Computed values

At the optB86b-vdW level, Cd3SeTe2 (P-3m1) (at 1 GPa) shows a density of states within about 0.2 eV of the Fermi level of 0.342 states/eV per atom.

According to MS2, CuSn3O4 (P4mm) has a density of states within about 0.2 eV of the Fermi level of 0.194 states/eV per atom.

According to DFT-LDA, ReSeTe (P63mc) (on the lattice of WSeTe) has a density of states within about 0.2 eV of the Fermi level of 0.947 states/eV per atom.

At the rSCAN level, NiAs-type molybdenum mononitride shows a density of states within about 0.2 eV of the Fermi level of 0.445 states/eV per atom and a mean Fermi velocity of 7.292 10⁵ m/s.

According to GGA-PBE, hcp Re (P63/mmc) (+3% biaxial strain in the (11-20) plane) has a density of states within about 0.2 eV of the Fermi level of 0.856 states/eV per atom, an energy relative to the unstrained cell of 53.76 meV/atom and a mean in-plane stress, positive in tension of 18.37 GPa.

At the GGA-PBEsol level, antiperovskite Sc3InN (Pm-3m) (-1.5% biaxial strain in the (001) plane) shows a density of states within about 0.2 eV of the Fermi level of 0.449 states/eV per atom, an energy relative to the unstrained cell of 6.678 meV/atom and a mean in-plane stress, positive in tension of -4.253 GPa.

At the DFT-LDA level, B2 MgAu (Pm-3m) (at 8 GPa) shows a density of states within about 0.2 eV of the Fermi level of 0.256 states/eV per atom and a mean Fermi velocity of 13.19 10⁵ m/s.

At the GGA-PBE level, La2PtAlSn2 (Imm2) (+1.6% biaxial strain in the (001) plane) shows a density of states within about 0.2 eV of the Fermi level of 0.700 states/eV per atom, an energy relative to the unstrained cell of 4.392 meV/atom and a mean in-plane stress, positive in tension of 1.625 GPa.

At the rVV10 level, NbSnTe4 (P3m1) (+1.5% biaxial strain in the (0001) plane, other dimensions held) shows a density of states within about 0.2 eV of the Fermi level of 0.862 states/eV per atom, an energy relative to the unstrained cell of 3.638 meV/atom and a mean in-plane stress, positive in tension of 1.227 GPa.

According to GGA-PBE, Si2CGe (Pm) has a density of states within about 0.2 eV of the Fermi level of 0.163 states/eV per atom.

According to rVV10, ReMoSTe3 (P3m1) has a density of states within about 0.2 eV of the Fermi level of 0.680 states/eV per atom.

At the DFT-LDA level, Cr2SeTe (P4mm) (+2.4% uniaxial strain along [100], other dimensions held) shows a density of states within about 0.2 eV of the Fermi level of 0.931 states/eV per atom, a mean Fermi velocity of 2.044 10⁵ m/s, a spin polarisation near the Fermi level of 40.90 % and a largest spin moment on one atom of 0.377 μB.